- tetragonal Ru₂PtPd (space group P4/mmm), on the lattice of Fe2PtPd: PBEsol lowest optical phonon at the zone centre (negative if imaginary) 134.4 cm⁻¹